DFT results

Sr$_5$Al$_2$As$_6$ (Pbam), (010) face, Sr-terminated, with As beneath, from the bulk band edges | r2SCAN+rVV10 | VBM depth below vacuum: 2.06 eV
body-centered cubic barium, (100) face, Ba-terminated, with Ba beneath | r2SCAN meta-GGA | vertical relaxation of surface barium (negative towards the centre of the slab): 0.01 Å
ordered ZnSe$_{0.25}$S$_{0.75}$ (R3m), point defect V$_{\mathrm{Zn}}$, site 3a at 0 0 0, in the growth that favours it most | r2SCAN with HSE06 band edges | formation energy in the +3 charge state with the Fermi level at the valence band maximum: 2.31 eV | formation energy in the +2 charge state with the Fermi level at the valence band maximum: 1.94 eV | formation energy in the +1 charge state with the Fermi level at the valence band maximum: 2.32 eV | formation energy in the 0 charge state with the Fermi level at the valence band maximum: 2.15 eV | formation energy in the -1 charge state with the Fermi level at the valence band maximum: 2.73 eV | formation energy in the -2 charge state with the Fermi level at the valence band maximum: 3.60 eV
tetraindium triselenide (Pnnm), point defect S$_{\mathrm{Se}}$, site 4g at 0.35 0.1 0, in the growth that favours it most | r2SCAN+rVV10 with HSE06 band edges | formation energy with the Fermi level at midgap: 0.06 eV
Pr$_2$Mn$_3$Sb$_4$S$_{12}$ (P$\bar{1}$), ($\bar{1}$31) face, S-terminated, with PrSb beneath, from the bulk band edges | r2SCAN meta-GGA (remark: 4f levels left out) | EA: 3.46 eV
α-quartz silica (P3$_2$21), nearest-neighbor V$_{\mathrm{O}}$–V$_{\mathrm{Si}}$ pair | PBE0 (remark: v_O–v_Si(-2) may not be converged) | (-1/-2) charge transition level above the VBM: 4.37 eV
Cu$_2$MgTiS$_4$ (I$\bar{4}$2m), point defect Nb$_{\mathrm{Ti}}$, in the growth that favours it most | r2SCAN with HSE06 band edges (remark: further charges may be stable) | formation energy in the +1 charge state with the Fermi level at the valence band maximum: -0.04 eV | formation energy in the 0 charge state with the Fermi level at the valence band maximum: 1.38 eV | formation energy in the -1 charge state with the Fermi level at the valence band maximum: 3.47 eV
Pb$_2$(HF$_2$)(PF$_6$)F$_2$ (P$\bar{1}$), (101) face, Pb-terminated, with F beneath | r2SCAN+rVV10 | surface formation energy: 0.38 J m-2
Hf$_3$TaN (Pm$\bar{3}$m), (111) face, Hf$_3$Ta-terminated, with N beneath | r2SCAN meta-GGA | WF: 4.61 eV
scandium(III) sulfide (P$\bar{1}$), point defect Li$_{\mathrm{i}}$, in the growth that favours it most | r2SCAN with HSE06 band edges | formation energy in the +1 charge state with the Fermi level at the valence band maximum: -1.80 eV | formation energy in the 0 charge state with the Fermi level at the valence band maximum: 0.40 eV
sulvanite Cu$_3$VS$_4$ (P$\bar{4}$3m), point defect N$_{\mathrm{S}}$ | HSE06 hybrid DFT | (0/-1) charge transition level above the VBM: 0.65 eV | (0/-1) charge transition level below the CBM: 1.38 eV
thenardite-type cadmium orthosilicate, (001) face, terminated by 2 O, with Cd$_2$Si beneath | r2SCAN meta-GGA | unoccupied surface-state position below the conduction band edge: 0.18 eV | direction-averaged surface stress (tensile positive): 2.4 N/m
Co$_{0.508}$Ir$_{0.492}$ (Fm$\bar{3}$m), random solid solution | r2SCAN meta-GGA | E$_{mix}$: 64.4 meV atom⁻¹ | regular solution parameter Ω: 0.257 eV per shared site | spin magnetisation per atom: 1.12 μB per atom | D$_{calc}$: 16.25 g/cm³ | departure of the cell volume from Vegard's law (positive if larger): 2.5 %
Sb8Te3 (R-3m), (01-15) surface, ending in Sb over Te | r2SCAN+rVV10 | direction-averaged surface stress (tensile positive): 0.4 N/m
K$_2$ZrGe$_2$O$_7$ (C2/c), point defect Dy$_{\mathrm{K}}$, in the growth that favours it most | r2SCAN with HSE06 band edges (remark: further charges may be stable) | formation energy with the Fermi level at midgap: 1.14 eV
Zr$_6$FeTe$_2$ (P$\bar{6}$2m), (11$\bar{2}$0) face, Zr-terminated, with 2 Zr beneath | r2SCAN meta-GGA | WF: 3.21 eV
C$_{16}$H$_{14}$CaN$_2$O$_4$ (C2/c), (010) face, terminated by 2 O, with 2 H and 2 H beneath and, on the other side, terminated by 2 H, with 2 H and C$_2$N$_2$ beneath | r2SCAN+rVV10 | γ$_{avg}$: 0.24 J m-2 | E$_{SS}$ − E$_V$ (filled surface states): 0.11 eV | half the trace of the mean surface stress tensor (tensile positive): 0.1 N/m
ThNiSn (F-43m), (110) surface, ending in ThNiSn over ThNiSn, from the bulk band edges | r2SCAN meta-GGA | VBM depth below vacuum: 3.77 eV
carbon (Fd$\bar{3}$m), point defect V$_{\mathrm{C}}$ | r2SCAN with HSE06 band edges | (+2/+1) charge transition level above the VBM: 0.41 eV | (+2/+1) charge transition level below the CBM: 4.89 eV | (+1/0) charge transition level above the VBM: 1.17 eV | (0/-1) charge transition level above the VBM: 2.09 eV | (0/-1) charge transition level below the CBM: 3.22 eV | (-1/-2) charge transition level above the VBM: 4.84 eV
ZnPdF$_5$ (C2/c), (11$\bar{1}$) face, Zn-terminated, with 2 F beneath | r2SCAN meta-GGA | surface formation energy: 0.38 J m-2
Sr$_4$Ir$_6$O$_{19}$ (I23), (100) face, terminated by 2 O, with IrO$_2$ beneath | r2SCAN meta-GGA | WF: 5.06 eV
Ruddlesden-Popper Ca$_3$Ti$_2$O$_7$, (110) face, terminated by O (out of CaO), with Ca (out of CaO) and O beneath, from the bulk band edges | HSE06 hybrid DFT | VBM depth below vacuum: 6.86 eV
elpasolite Cs$_2$NaErCl$_6$, point defect Er$_{\mathrm{Na}}$ | r2SCAN+rVV10 with HSE06 band edges | unpaired electron count excluding 4f shells at charge +2: 0.00 | unpaired electron count excluding 4f shells at charge +1: 1 | unpaired electron count excluding 4f shells at charge 0: 2 | unpaired electron count excluding 4f shells at charge -1: 3
Ba2MgReO6 (Fm-3m), (111) surface, ending in Mg over BaO3 and, on the other side, ending in BaO3 over Re | r2SCAN meta-GGA | γ$_{avg}$: 1.17 J m-2 | half the trace of the mean surface stress tensor (tensile positive): -0.5 N/m